Simulation summary

Formula; System; Theory; Result
Cd2AsPSe6; neutral selenium on the cadmium site (site 2 of 2) in a sheet, supercell of 30 atoms; GGA-PBEsol; "vertical distance between the top and bottom atoms 3.711 Å; average outward relaxation of the first-neighbor shell around the defect 0.091 Å; maximum atomic displacement in the host lattice 0.646 Å"
HfSeTe; substitutional antimony impurity at the selenium site in a sheet, x_Sb = 25%; GGA-PBEsol; "vertical distance between the top and bottom atoms 3.703 Å; average of the 3 shortest interatomic distances from the doping site 2.837 Å; relative change in area per atom -0.724 %"